DFT results

compound, case, functional, result
first transition state in the aqueous cleavage of the Ti-N bond of Ti(OH)3-NHTi(OH)3 (a cluster model of the oxidised surface of a nitride of Ti) by NH2OH (by its O), "3 further explicit waters, etchant at 1 mol/L, a path on which the metal first binds the new group; at this point: Ti-O forms", ωB97M-V/SMD//B3LYP-D4, WBI(Ti–N_leaving) 0.53; IAO atomic charge at the Ti centre 1.41 e; IAO-derived partial atomic charge on the N being displaced -0.96 e; Wiberg bond index of the forming Ti–O bond 0.04
second intermediate in the aqueous cleavage of the Ti-N bond of Ti(NH2)3-NHTi(NH2)3 (a cluster model of a nitrogen-rich nitride of Ti) by H2O2 (keeping its O-O bond), "3 further explicit waters, etchant at 1 mol/L, a path on which the metal first binds the new group; at this point: with the bond whole and a new group other than water on the metal", ωB97M-V/SMD//B3LYP-D4, WBI(Ti–N_leaving) 0.53; IAO atomic charge at the Ti centre 1.32 e; IAO-derived partial atomic charge on the N being displaced -0.93 e
second transition state in the aqueous cleavage of the Ti-N bond of Ti(OH)3-NHTi(OH)3 (a cluster model of the oxidised surface of a nitride of Ti) by HF2⁻, "3 further explicit waters, etchant at 1 mol/L, a path on which the metal first binds the new group; at this point: Ti-F forms", ωB97M-V/SMD//B3LYP-D4, WBI(Ti–N_leaving) 0.48; IAO atomic charge at the Ti centre 1.45 e; IAO-derived partial atomic charge on the N being displaced -0.97 e; Wiberg bond index of the forming Ti–F bond 0.04
second transition state in the aqueous cleavage of the Ti-N bond of Ti(OH)3-NHTi(OH)3 (a cluster model of the oxidised surface of a nitride of Ti) by NH2OH (by its O), "3 further explicit waters, etchant at 1 mol/L, a path on which the metal first binds the new group; at this point: H transfer", ωB97M-V/SMD//B3LYP-D4, WBI(Ti–N_leaving) 0.43; IAO atomic charge at the Ti centre 1.38 e; IAO-derived partial atomic charge on the N being displaced -0.95 e
second intermediate in the aqueous cleavage of the Ti-N bond of Ti(OOH)(OH)2-NHTi(OH)3 (a cluster model of titanium nitride in peroxide) by HF2⁻, "3 further explicit waters, etchant at 1 mol/L, a path on which the metal first binds the new group; at this point: with the bond whole and a new group other than water on the metal", ωB97M-V/SMD//B3LYP-D4, WBI(Ti–N_leaving) 0.36; IAO atomic charge at the Ti centre 1.44 e; IAO-derived partial atomic charge on the N being displaced -0.93 e
the second transition state in the aqueous cleavage of the Ti-N bond of Ti(OH)3-NHTi(OH)3 (a cluster model of the oxidised surface of a nitride of Ti) by NH3, "3 further explicit waters, etchant at 1 mol/L, a path on which the metal first binds the new group; at this point: Ti-N breaks", ωB97M-V/SMD//B3LYP-D4, WBI(Ti–N_leaving) 0.04; IAO atomic charge at the Ti centre 1.38 e; IAO-derived partial atomic charge on the N being displaced -0.97 e
second transition state in the aqueous cleavage of the Ti-N bond of Ti(OH)3-NHTi(OH)3 (a cluster model of the oxidised surface of a nitride of Ti) by HF with H3O⁺, "3 further explicit waters, etchant at 1 mol/L, its parts already together, a path on which the metal first binds the new group; at this point: Ti-N breaks", ωB97M-V/SMD//B3LYP-D4, WBI(Ti–N_leaving) 0.07; IAO atomic charge at the Ti centre 1.56 e; IAO-derived partial atomic charge on the N being displaced -0.85 e
second intermediate in the aqueous cleavage of the Ti-N bond of Ti(OH)3-NHTi(OH)3 (a cluster model of the oxidised surface of a nitride of Ti) by HF2⁻ with NH4⁺, "3 further explicit waters, etchant at 1 mol/L, its parts already together, a path on which the metal first binds the new group; at this point: with the bond whole and a new group other than water on the metal", ωB97M-V/SMD//B3LYP-D4, WBI(Ti–N_leaving) 0.39; IAO atomic charge at the Ti centre 1.54 e; IAO-derived partial atomic charge on the N being displaced -0.96 e
second intermediate in the aqueous cleavage of the Ti-N bond of Ti(OH)3-NH2 (a cluster model of the oxidised surface of a nitride of Ti) by HCl, "3 further explicit waters, etchant at 1 mol/L, its parts already together, a path on which the metal first binds the new group; at this point: with the bond whole and a new group other than water on the metal", ωB97M-V/SMD//B3LYP-D4, WBI(Ti–N_leaving) 0.39; IAO atomic charge at the Ti centre 1.31 e; IAO-derived partial atomic charge on the N being displaced -0.78 e; Ti-Cl Wiberg bond order (new bond) 0.53
the first intermediate in the aqueous cleavage of the Ti-N bond of Ti(OOH)(OH)2-NHTi(OH)3 (a cluster model of titanium nitride in peroxide) by HF2⁻, "3 further explicit waters, etchant at 1 mol/L, a path on which the metal first binds the new group; at this point: with the bond whole and a new group other than water on the metal", ωB97M-V/SMD//B3LYP-D4, WBI(Ti–N_leaving) 0.42; IAO atomic charge at the Ti centre 1.40 e; IAO-derived partial atomic charge on the N being displaced -0.94 e; Ti-F Wiberg bond order (new bond) 0.57
Ti(OH)3-NH2(aq), "before any attack on the bond shown by the dash, its lowest tautomer has a proton moved", ωB97M-V/SMD//B3LYP-D4, WBI(Ti–N_leaving) 0.42; IAO atomic charge at the Ti centre 1.43 e; IAO-derived partial atomic charge on the N being displaced -0.80 e; HOMO eigenvalue -11.092 eV; E(LUMO) (may correspond to a diffuse state) 0.663 eV
the first transition state in the aqueous cleavage of the Ti-N bond of Ti(OOH)(OH)2-NHTi(OH)3 (a cluster model of titanium nitride in peroxide) by H3PO4, "3 further explicit waters, etchant at 1 mol/L, a path on which the metal first binds the new group; at this point: Ti-O forms", ωB97M-V/SMD//B3LYP-D4, WBI(Ti–N_leaving) 0.45; IAO atomic charge at the Ti centre 1.37 e; IAO-derived partial atomic charge on the N being displaced -0.94 e; Wiberg bond index of the forming Ti–O bond 0.05
second transition state in the aqueous cleavage of the Ti-N bond of TiF3-NH2 (a cluster model of the oxidised surface of a nitride of Ti) by HF with H3O⁺, "3 further explicit waters, etchant at 1 mol/L, its parts already together, a path on which the metal first binds the new group; at this point: Ti-N breaks and H transfer", ωB97M-V/SMD//B3LYP-D4, WBI(Ti–N_leaving) 0.12; IAO atomic charge at the Ti centre 1.68 e; IAO-derived partial atomic charge on the N being displaced -0.84 e